Calculated properties

According to r²SCAN+rVV10, a (0001)-oriented GeSbTe₃ surface (R3m) has an E_surf of 0.2 J m⁻².
According to r²SCAN, the (111) surface of NbIrCu (Pnma) has an E_surf of 2.4 J m⁻².
According to r²SCAN, a (100)-oriented MoMn surface (Cmme) has an E_surf of 2.4 J m⁻².
At the r²SCAN+rVV10 level, a (0001)-oriented SrCdSn surface (P6₃mc) shows an E_surf of 0.8 J m⁻².
At the r²SCAN level, a (110)-oriented TaRhCu surface (Imm2) shows an E_surf of 2.1 J m⁻².
According to r²SCAN, a (0001)-oriented NiCo₃Te₈ surface (P3̄m1) (no spin) has an E_surf of 0.1 J m⁻².
According to r²SCAN, a (311)-oriented Suzuki phase Li₆MgF₈ surface has an E_surf of 0.8 J m⁻².
According to r²SCAN, a (111)-oriented Pt₂Cd₂In₃ surface (Cmc2₁) has an E_surf of 0.8 J m⁻².
According to r²SCAN, a (001)-oriented Nb₄V₃Mn₁₁ surface (P4/mmm) has an E_surf of 2.2 J m⁻².
At the r²SCAN level, a (111̄)-oriented SiB₅C surface (C2/m) (remark: may be polar) shows an E_surf of 2.9 J m⁻².
At the r²SCAN level, a (110)-oriented Sc₂NiCu surface (P4/mmm) (no spin) shows an E_surf of 1.4 J m⁻².
At the r²SCAN level, the (110) surface of B2O3 (Pbcn) shows an E_surf of 0.6 J m⁻². Measurements on B2O3 (phase not stated) find a mean surface energy of 0.096 J/m² (solid).
At the r²SCAN level, a (110)-oriented NbV₅C₃ surface (C2/m) shows an E_surf of 3.0 J m⁻².
According to r²SCAN+rVV10, a (221)-oriented La₃GdO surface (Pm3̄m) has an E_surf of 1.1 J m⁻².
According to r²SCAN, a (110)-oriented InVO₄ surface (I4₁/amd) has an E_surf of 0.8 J m⁻².
According to r²SCAN, a (210)-oriented MnCoB surface (Pnma) has an E_surf of 2.4 J m⁻².
At the r²SCAN level, the (101) surface of SmGdCrNiSi4 (Pmmn) shows an E_surf of 1.6 J m⁻².
According to r²SCAN, a (301)-oriented Pd₈Si surface (I4/mmm) has an E_surf of 1.4 J m⁻².
According to r²SCAN+rVV10, a (100)-oriented Cs₂AgBi surface (Cmcm) has an E_surf of 0.2 J m⁻².
At the r²SCAN level, a (010)-oriented Mg₂AsN₃ surface (Cmc2₁) shows an E_surf of 1.5 J m⁻².
At the r²SCAN level, the (111) surface of Fe2RuPd (Fm-3m) shows an E_surf of 2.4 J m⁻².
At the r²SCAN level, a (001)-oriented Li₂Ba₂Mn₆P₄OSe₂ surface (I4/mmm) shows an E_surf of 0.8 J m⁻².
According to r²SCAN, a (111̄)-oriented NaCaMgAlSi₄O₁₂ surface (C2) has an E_surf of 1.4 J m⁻².
According to r²SCAN+rVV10, a (101)-oriented BiCd₂Cl₇ surface (P2₁) has an E_surf of 0.2 J m⁻².
According to r²SCAN+rVV10, a (100)-oriented CNCl surface (Pmmn) has an E_surf of 0.1 J m⁻².
According to r²SCAN, a (11̄1)-oriented Rb₄KBaMg₈Ga₈(NO)F₄₈·2H₂O surface (P1) (remark: perhaps lowered by a distortion) has an E_surf of 0.5 J m⁻².
At the r²SCAN+rVV10 level, a (101)-oriented NaAgNb₄Br₄F₂₄ surface (P1̄) (remark: perhaps lowered by a distortion) shows an E_surf of 0.3 J m⁻².
According to r²SCAN, the (210) surface of Mn3GeB (Pm-3m) (remark: perhaps lowered by a distortion) has an E_surf of 1.5 J m⁻².
At the r²SCAN level, a (110)-oriented V₈WGe surface (I4₁/a) shows an E_surf of 2.6 J m⁻².
According to GGA-PBEsol, a (310)-oriented Re₃Co surface (Pm3̄n) (no spin) has an E_surf of 3.5 J m⁻².
According to r²SCAN, the (110) surface of MnGa4 (Im-3m) has an E_surf of 1.3 J m⁻².
According to r²SCAN+rVV10, the (101) surface of InSn3Sb (Imma) (remark: perhaps lowered by a distortion) has an E_surf of 0.7 J m⁻².